DFT results

With GGA-PBEsol, we obtain for TiV2NiSi2(11-20) (space group No. 166) (3.7 Å thick) a work function φ of 4.99 eV. Calculations on the (100) surface of Co2PtNi8 (space group C2/m) (12.3 Å film) with BEEF-vdW yield a work function φ of 4.66 eV. With TM, we obtain for Ba3AlN3(11-20) (space group No. 176) (8.0 Å thick) a work function φ of 2.35 eV. With r²SCAN+SOC, we obtain for HfZr3N4(110) (space group No. 123) (4.5 Å thick) a work function φ of 2.72 eV. With HSE06, we obtain for a (001) film of Ta3Mo (~11 Å thick ({332} of the parent cubic lattice), outermost Ta replaced by Nb) a work function φ of 3.86 eV. With HSE06, we obtain for the (100) surface of Sr2Sb (space group I4/mmm) (7.4 Å film) (remark: doubtful: the run may have ended in a false, metastable or unconverged electronic or spin state) a work function φ of 2.75 eV. With r²SCAN, we obtain for Ba3Pb5(100) (space group No. 63) (11.1 Å thick) a work function φ of 2.38 eV. With r²SCAN, we obtain for WCo2Pt(100) (space group No. 119) (5.5 Å thick) a work function φ of 4.78 eV.